Computed values

formula & symmetry & case & method & remark & result \\
\hline
I-Cu2MoS4 & I-42m & - & r2SCAN+D4 & - & cell volume per atom 20.9 A^3/atom \\
(100) RuCuBe$_{2}$ surface & P4/mmm, tetragonal & - & r2SCAN & - & specific surface energy 2.73 J/m^2 \\
CaSi2O5 & P-1 & interstitial Mg & r2SCAN, against HSE06's band edges & - & E$_{C}$ − E$_{D}$ 2.03 eV; deepest defect transition level, from the nearer of the VBM and CBM 2.03 eV \\
CaThRh4 & F-43m & - & r2SCAN & - & surface energy γ of the lowest-energy face in its most stable termination 1.21 J/m^2; work function of the most stable termination of the lowest-energy surface 2.52 eV \\
stannite Cu2ZnSiTe4 & I-42m & neutral Cu vacancy, Cu-rich & r2SCAN+rVV10 & - & energy of formation 0.03 eV \\
BiCuTe$_{2}$ & Pnma, orthorhombic & - & r2SCAN+D4 & - & rigidity modulus 19 GPa; Young modulus 49 GPa \\
Zn$_{8}$GaAl$_{15}$O$_{32}$ & R$\bar{3}$m, rhombohedral & - & r2SCANh & - & calculated density 4.76 g/cc; energy relative to competing phases 1 meV/atom \\
(010) Pb$_{16}$CrZr$_{15}$O$_{48}$ surface & P1, triclinic & - & r2SCAN & may be polar & specific surface energy 0.98 J/m^2 \\